Within r²SCAN, interstitial B at the metastable form of the coincidence interface of C54 TiSi2(001) with N-terminated TiN(111) (one solute atom per 1.38 nm², matched at 7:19 surface cells, rotated by 4.2°, TiN strained by -3.1% and -3.6%, with a the shortest axis and c the longest) (remark: not checked against measurements; an idealized interface, with no sites tried inside the TiN; the clean interface may be only metastable; the fracture surfaces are metastable; may depend strongly on the coverage; the host has moments that may be an artifact; the conductor would break within itself first) is found to have a free-surface segregation energy from an interstitial site in bulk TiSi2 (negative if bound) (solute on the TiN fracture surface) of -3.36 eV.